r2SCAN gives Ag$_2$Mo$_2$O$_5$(SeO$_3$)$_2$ (C2/c) an electrons per atom (filled shells, Ag 4d) of 9.9, a band centre from the valence band top (filled shells, Ag 4d) of -1.14 eV, an electrons per atom (filled shells, Mo 4d) of 3.4, a band centre from the valence band top (filled shells, Mo 4d) of -4.98 eV, an electrons per atom (filled shells, Se 4p) of 2.1 and a band centre from the valence band top (filled shells, Se 4p) of -5.49 eV.

r2SCAN gives Ir$_6$Zn$_5$Ge (Cmmm) an interband ε2 (3 eV) of 12 and an interband ε2 (5 eV) of 5.8.

r2SCAN gives Ba$_3$Rh$_2$Al$_3$ (Pnma) a states at the Fermi level of 0.50 per eV per atom.

r2SCAN+U predicts that perovskite DyMnO$_3$ has an effective density of valence states at 300 K of 1.1e+20 per cm³, a distance to the next valence band of its spin of 0.55 eV and a distance to the valence top of the other spin of 1.71 eV.

HSE06 predicts that CsPH$_2$Cl$_8$ (P$\bar{1}$) has a computed least direct gap of 3.52 eV and a computed band gap with spin-orbit coupling of 3.36 eV.

r2SCAN shifted to the HSE06 gap gives Ba$_3$SrNb$_2$O$_9$ (P6$_3$/mmc) an onset of direct absorption at 1 per μm of 5.17 eV, a computed onset above band gap of 0.20 eV, an onset of direct absorption at 10 per μm of 5.80 eV, a direct absorption at 589 nm of 0.00 per μm and an efficiency of an ideal solar cell 0.5 μm thick by direct absorption of 0.0 %.

r2SCAN predicts that SrAgCuSe$_2$ (C2/m) has a field gradient Vzz (Ag) of 8.01 ×10²¹ V/m², a field gradient's asymmetry (Ag) of 0.23, a field gradient Vzz (Sr) of 3.58 ×10²¹ V/m², a field gradient's asymmetry (Sr) of 0.25, a quadrupole coupling size (Sr) of 26.4 MHz and a highest NQR line (Sr) of 4.38 MHz.

r2SCAN+rVV10 gives C$_{20}$H$_{17}$F$_5$N$_2$O$_2$ (P1) an energy above hull of 336 meV/atom, a cohesive energy of 4.95 eV/atom and a density of 1.60 g/cm³.

r2SCAN predicts that Y$_6$Ag$_5$Al (Cmmm) has an interband ε2 (0.5 eV) of 77, an interband ε2 (0.75 eV) of 47, an interband ε2 (1 eV) of 27, an interband ε2 (1.25 eV) of 16, an interband ε2 (1.5 eV) of 12 and an interband ε2 (2 eV) of 10.

r2SCAN+rVV10 shifted to the HSE06 gap gives PbLaO$_2$(NO$_3$) (Cm) a refractive index at 589 nm (at 26° from a) of 1.95, a refractive index at 589 nm (at 33° from c) of 2.10 and a refractive index at 589 nm (along b) of 2.13.

r2SCAN gives FeNi$_3$P$_2$ (Ibam) a computed band gap of 0.00 eV.

r2SCAN predicts that La$_2$Ga$_3$Al$_5$ (Ibam) has an electrons per atom (filled shells, La 5d) of 2.2, a band centre from the Fermi level (filled shells, La 5d) of -2.60 eV, an electrons per atom (filled shells, La 4f) of 0.2, a band centre from the Fermi level (filled shells, La 4f) of -1.42 eV, an electrons per atom (filled shells, Ga 4s) of 1.0 and a band centre from the Fermi level (filled shells, Ga 4s) of -7.11 eV.

r2SCAN gives Sc$_6$IrO$_{12}$ (R$\bar{3}$) a hole mass (in the ab plane) of 3.7 m_e and a hole mass (along c) of 5.1 m_e.

r2SCAN gives BiSc5Se4 (Immm) a permittivity at 633 nm (ε1) of 1.1 and a permittivity at 633 nm (ε2) of 4.9.

r2SCAN gives BaCuCr2O8 (P-1) a site moments (Cu) of 0.67 μB.

r2SCAN gives CaGa$_5$ (Immm) a states at the Fermi level of 0.29 per eV per atom.